Computed values

| crystal | space group | case | theory | remark | result |
|---|---|---|---|---|---|
| elementary step HI_ad → H_ad + I_ad on the Ir(111) surface in the presence of 2.9 coadsorbed PF3 per nm² | - | 1.03 nm² cell | r2SCAN+rVV10//rev-vdW-DF2 | not checked against measurements | reaction energy (each species adsorbed separately) -1.88 eV |
| individual O atom on an uncovered GaAs(110) substrate | - | - | r2SCAN+rVV10 | not checked against measurements | adsorption energy from the free atom (negative if bound) -4.381 eV |
| HfO2(-111) (monoclinic, clean surface) | - | one impact of a neutral 25 eV Xe atom, incident along the normal, aimed at a point 0.1 Å from the highest Hf atom, on a line that passes 1.69 Å from O at the top and 0.10 Å from Hf 0.9 Å below the top, slab at 0 K, depths below the host's highest atom, negative above it | r2SCAN molecular dynamics | the total energy wasn't well conserved; one trajectory, not a mean | kinetic energy of the slab (at 73.1 fs) 16.46 eV; kinetic energy of the slab (at 107.8 fs) 10.80 eV; kinetic energy of the slab (at 140.1 fs) 6.74 eV; kinetic energy of the slab (at 171.7 fs) 6.04 eV; kinetic energy of the slab (at 213.7 fs) 7.35 eV; kinetic energy of the slab (at 465.7 fs) 7.38 eV |
| uncovered (100) face of Si0.5Ge0.5, reconstructed into asymmetric dimers with primitive (2×2) periodicity | - | C atom (in C4H10AlO; bonded to H, O and 2 C) of reacted AlMe2(OiPr) (split into C4H10AlO (on Ge and Si) and CH3 (on Si)), coverage 0.82 per nm² | r2SCAN+rVV10 | one random arrangement of the alloy; other products may be lower | bond length C-H 1.10 Å; bond length C-O 1.48 Å; bond length C-C 1.51 Å; height above the adsorbate-free surface's top heavy atom 2.1 Å |
| cubic CTa | Fm-3m, #225 | Cr impurity, rich limits set by the pure elements or spontaneous vacancies, ignoring other compounds | PBEsol on r2SCAN geometries | not checked against measurements | equilibrium activation energy of diffusion as an interstitial, from its most stable site (Ta-rich) 7.36 eV; equilibrium activation energy of diffusion as an interstitial, from its most stable site (C-rich) 7.79 eV |
| amorphous GaZnO_x (Ga/Zn = 1/5) | - | O atom (bonded to 4 Zn; 3.83 Å from the defect) at an O vacancy holding two H (charge +2; as one H on metal and a hydroxyl; the missing O was bonded to 1 Ga and 3 Zn; nearest metals Ga at 1.8 Å, Zn at 1.9 Å, Zn at 2.5 Å, Ga at 3.2 Å and Zn at 3.2 Å) | DFT-r2SCAN | such values missed their lab check; a learned potential made the glass | quadrupole coupling C_Q of ¹⁷O 1.85 MHz; field-gradient asymmetry η 0.58 |
| surface-adsorbed cyclo-CCHCHCHCH on Si-terminated, (10-11)-oriented hexagonal MoSi2 | - | - | RPBE//rev-vdW-DF2 | the same calculation in rev-vdW-DF2 missed its lab check | formation energy (against CH4(g) and H2(g)) 6.74 eV |
| anatase TiO2 with 2 Nd for Ti and 1 O vacancy in 16 formula units | - | lowest arrangement found, stress-free, space group Pm, the ideal anatase cell's axes a ≤ b | DFT (LDA) | not checked against measurements; the anatase cell is partly reconstructed; an anion lies between two sites, so this means little; functionals give different space groups; includes local shifts around the defects | mean polar displacement of Ti along a 0.000 Å; mean polar displacement of Ti along b 0.015 Å; mean polar displacement of Ti along c 0.036 Å |
| wurtzite OZn | P6_3mc, #186 | Ag(Zn)–Si(Zn) center, charge +2, spin 1/2, about C1 symmetry, nucleus: O with 3 Zn at 1.95 to 2.00 Å and 1 Ag at 2.13 Å, 2.13 Å from the atom with the most spin | PBEsol on HSE06 geometries | - | isotropic ¹⁷O hyperfine coupling a -30.5 MHz; axial ¹⁷O hyperfine coupling b (A∥ = a + 2b) -30.2 MHz; quadrupole coupling eQVzz/h of ¹⁷O -2.98 MHz; net spin on the atom (in its Voronoi cell) 0.190 electrons |
| the gas-phase dissociative ionization e⁻ + YH(tBu)2 → Y(tBu)2⁺ (rearranged) + H + 2 e⁻ | - | - | ωB97M-V//ωB97X-D3(BJ) | not checked against measurements | thermochemical threshold energy at 0 K 8.01 eV |
| NaTaO3 with the perovskite structure | - | (111) film at -2% biaxial strain, space group P21/c, pseudocubic axes a ≤ b ≤ c | r2SCAN+rVV10 | not checked against measurements | lattice constant a 3.826 Å; lattice constant b 3.842 Å; lattice constant c 3.842 Å; volume per formula unit 56.43 Å³; mean bond angle at the anions that join octahedra 153.0 degrees; largest deviation of a cell angle from 90° 1.5 degrees |
| additional H atom in a-Ti42C17N41 | - | mean over cells, no tunneling | RPBE + harmonic transition-state theory on rescaled r2SCAN geometries and vibrations | not checked against measurements; for H in metallic glasses such barriers are mostly above the measured ones; a learned potential made the glass; may be off by several orders of magnitude | log10 of the diffusivity in m²/s (25 °C) -30.0; log10 of the diffusivity in m²/s (100 °C) -25.2; log10 of the diffusivity in m²/s (400 °C) -16.7 |
| adsorbed SiHCl2 on tetragonal WSi2(112) (Si termination, 14.5 F/nm² preadsorbed) | - | 1.24 nm² cell | rev-vdW-DF2 | the surface itself rearranges; the layer rearranges into a higher form than its reference, and a lower one may exist; the layer has a lower arrangement that the search missed; may include a further rebuilding of the surface | net Bader charge on the adsorbate 0.11 e; work function change on adsorption -0.17 eV; highest harmonic wavenumber of the adsorbate 2227 cm-1 |
| Cu | Fm-3m | randomly placed Zn atoms on Cu sites, 12.0 per 100 lattice sites | DFT-PBEsol | - | density 9.17 g/cm³; volume change from the perfect crystal with as many sites (uncertain by 0.5 points or more) 2.5 % |
| cerium-doped ZrO2 in the polar Pca2_1 phase, Ce on 12.5% of cation sites | - | (111) film at 0% biaxial strain, one quasi-random Zr28Ce4O64 cell, lowest unconstrained path found for polarization reversal in 32 formula units | HSE06 on r2SCAN+rVV10 geometries | not checked against measurements | switching barrier 22.3 meV per formula unit |
| α-cristobalite SiO2(101) surface with 2.4 trimethylsiloxy and 2.4 OH groups per nm² | - | band of the symmetric Si-C stretch of CH3 bonded to Si (mixed with the symmetric Si-O stretch of O bonded to two Si; 4 modes per cell), 1.6 nm² cell | r2SCAN+rVV10 | such values missed their lab check in r2SCAN+rVV10; one of several forms of this termination; less sure, as it couples to atoms that were held | harmonic wavenumber of the band's lowest mode 597 cm-1; harmonic wavenumber of the band's highest mode 609 cm-1 |
| MoSe2 (2H polytype, P63/mmc) containing 3.2×10²⁰ Cl atoms per cm³ on 1% of its Se lattice sites | - | bulk layered crystal, periodic array of neutral dopants, at the undoped r2SCAN+rVV10 lattice, site symmetry 3m, no spin-orbit coupling | LAK on r2SCAN+rVV10 geometries | not checked against measurements; another form is close in energy, and other methods may prefer it; its carriers are neither clearly free nor bound | shift of the valence band edge on doping (aligned at the host's cores) -0.012 eV; spectral weight kept by the valence band edge 99 %; share of the valence band edge on Cl 0.1 %; spin splitting of the valence band edge (minority minus majority) 0.017 eV; shift of the conduction band edge on doping (aligned at the host's cores) -0.028 eV; spectral weight kept by the conduction band edge 85 % |
| the gas-phase protolysis SiH(CH3)3 + CH3SH → SiH(CH3)2(SCH3) + CH4 | - | - | CCSD(T)//ωB97X-D3(BJ) | the same calculation in ωB97M-V missed its lab check on activation energies | activation enthalpy at 298 K (from separated reactants, singlet path) 221.4 kJ/mol |
| one Y atom on suspended single-layer h-BN with a 21.8° tilt GB made of 5-7 rings, N-N bonded | - | - | HSE06+rVV10 on r2SCAN+rVV10 geometries | the same calculation in r2SCAN+rVV10 missed its lab check; the highest hop lies on one face, not in the crossing | energy relative to the free atom (at the transition state for passing through) -0.36 eV; energy relative to an adatom on the pristine sheet (at the transition state for passing through) 0.17 eV |
| an N dangling bond (backed by two Si and one Ga) with added H near the interface of Si3N4 on the polar faces of GaN | - | 1.3 Å into the amorphous Si3N4 from interface 1, the Ga face, (0001), of GaN against Si3N4 | DFT-HSE06 | one site in one model; a lower structure may be missing; a form with H as a separate proton is probably lower; not checked against measurements | binding energy (positive if bound) relative to interstitial H 1.8 Å into the amorphous Si3N4 (Fermi level at the VBM of GaN) -2.21 eV |
| Ta-doped HfS2 (P3̅m1), 2.08% Ta_Hf, 3.1×10²⁰ cm⁻³ | - | bulk layered crystal, periodic array of neutral dopants, at the undoped r2SCAN+rVV10 lattice, no spin-orbit coupling | TASK on r2SCAN+rVV10 geometries | not checked against measurements; one dopant per cell can't show mixed charge states | number of free carriers per dopant in the host's bands 0.00 |
| Cu segregant at the N-terminated Ir(111)/WC-type TaN(0001) coincidence interface | - | one solute atom per 1.02 nm², matched at 16:13 surface cells, rotated by 13.9°, TaN strained by 2.7% and 2.7% | DFT-r2SCAN | not checked against measurements; an idealized interface, with no sites tried inside the TaN; the fracture surfaces are metastable | free-surface segregation energy from a substitutional site in bulk Ir (negative if bound) (solute on the Ir fracture surface) -2.01 eV |
| decomposition of surface-bound N2H4 to surface-bound NH2NH and H on Mo(110) with 2.9 coadsorbed (CH3)3CN per nm² | - | 1.75 nm² cell | RPBE//rev-vdW-DF2 | - | activation barrier from the adsorbed reactant 0.58 eV; reverse activation barrier from the separately adsorbed products 1.95 eV |
| amorphous oxide with a metal composition of In:Ga:Zn = 3:2:1 | - | O atom (neighbours Ga at 1.86 Å (which has 4 O), Zn at 1.99 Å (4 O), In at 2.04 Å (4 O)), defect-free, quenched sample 5, 1 eV broadening, energy scale calibrated to ZnO's measured peak | r2SCAN with a full core hole | such values missed their lab check; a learned potential made the glass | onset of the O K-edge absorption (where the cross-section reaches 0.25 Mb) 531.16 eV; centroid of the O K-edge absorption (over 528 to 548 eV) 538.73 eV; peak energy of the O K-edge absorption (1st of 4 peaks) 534.9 eV; peak energy of the O K-edge absorption (2nd of 4 peaks) 538.0 eV; peak energy of the O K-edge absorption (3rd of 4 peaks) 544.3 eV; peak energy of the O K-edge absorption (4th of 4 peaks) 546.7 eV |